Computed values

WTi₃O₈ (space group Cmmm, No. 65), substitutional Ta impurity at the Ti site (Ta_Ti) (site 1 of 2), 1 of 6 replaced | GGA-PBEsol | ΔE_sub: 1.17 eV
ZnGeP₂ (space group P-4m2, No. 115), substitutional Si impurity at the P site (Si_P), 1 of 16 replaced | GGA-PBEsol | ΔE_sub: 1.24 eV
TaNbSSe3 (space group P3m1), In substituting for Ta, 1 in 4 | PET-OMat-S (machine-learned potential) (remark: doubtful: it includes the strain energy of another functional's geometry) | ΔE_sub: 2.75 eV
Sc₂InN₃ (space group P-3m1, No. 164), substitutional C impurity at the N site (C_N) (next to 3 In and 3 Sc), 1 of 12 replaced | GGA-PBE | ΔE_sub: 3.24 eV
rutile IrO₂, substitutional P impurity at the O site (P_O), 1 of 16 replaced | GGA-PBE (remark: doubtful) | ΔE_sub: 2.13 eV
KInTe2 (space group I4/mcm), Cd substituting for In, 1 in 8 | GGA-PBEsol | ΔE_sub: 0.85 eV
Sc₂Al (space group P6₃/mmc, No. 194), substitutional Si impurity at the Al site (Si_Al), 1 of 12 replaced | r2SCAN meta-GGA | ΔE_sub: -0.52 eV
KMgAs (space group P6₃mc, No. 186), substitutional Ag impurity at the Mg site (Ag_Mg), 1 of 8 replaced | MACE-MPA-0 (machine-learned potential) | ΔE_sub: 1.15 eV
AlSb (space group F-43m), P substituting for Sb, 1 in 16 | PET-OMAD-S (machine-learned potential) | ΔE_sub: -0.61 eV
ordered TiSi₀.₇₅Ge₀.₂₅ (space group Fmmm, No. 69), substitutional Al impurity at the Ge site (Al_Ge), 1 of 4 replaced | vdW-DF-cx (remark: doubtful: it includes the strain energy of another functional's geometry) | ΔE_sub: 0.05 eV
Cd₃Se₂Te (space group P-3m1, No. 164), substitutional Br impurity at the Te site (Br_Te), 1 of 4 replaced | PET-OMAD-S (machine-learned potential) | ΔE_sub: -1.17 eV
ordered Cd₀.₅Zn₀.₅S₀.₅Se₀.₅ (space group P3m1, No. 156), substitutional In impurity at the Cd site (In_Cd) (site 1 of 3), 1 of 9 replaced | DFT-LDA | ΔE_sub: 1.05 eV
MoP (space group P3m1), C substituting for P, 1 in 18 | DFT-LDA | ΔE_sub: 2.42 eV
Y₂CuGa₈ (space group Cmmm, No. 65), substitutional Al impurity at the Ga site (Al_Ga) (site 2 of 3), 1 of 24 replaced | r2SCAN meta-GGA | ΔE_sub: 0.22 eV
TaMoS₄ (space group P-6m2, No. 187), substitutional W impurity at the Mo site (W_Mo), 1 of 4 replaced | optB88-vdW (remark: doubtful: it includes the strain energy of another functional's geometry) | ΔE_sub: 0.20 eV
ordered Al₁.₅Ga₀.₅O₃ (space group R3, No. 146), substitutional Sn impurity at the Al site (Sn_Al) (site 2 of 3), 1 of 12 replaced | RPBE+D3 (remark: doubtful: it includes the strain energy of another functional's geometry) | ΔE_sub: 6.33 eV